1. orthorhombic RuCoNi2 in Imm2, no. 44, -0.75% uniaxial strain along [001]: DFT-PBEsol longest Co–X distance (X = first-shell neighbor) 2.532 angstrom, mean transverse normal strain 0.207 %
2. Al2Ga2N2PAs in Amm2, Amm2 order with 67% unlike pairs: DFT (LDA) (remark: doubtful: it includes the strain energy of another functional's geometry) E − E(Cm ordering) -3.034 meV atom⁻¹
3. triclinic Co2Cu2NiAl5 in P-1, no. 2: DFT-PBEsol volume per atom 12.0 Å³ per atom
4. Y5BSe4 in I4/m: DFT-r2SCAN volume per atom 23.3 Å³ per atom
5. MgScAlTe4 in I-4, -0.5% uniaxial strain along [110]: DFT-PBEsol effective mass of electrons 0.50 m0
6. MgLa2CoCd in P4/mmm: DFT-PBEsol volume per atom 26.3 Å³ per atom
7. Pu2Pt2Pb in P4/mbm: DFT-PBEsol K_0 112 GPa
8. monoclinic C8H8BrNO2 in P21, no. 4: GAM theoretical minimum direct band gap 2.556 eV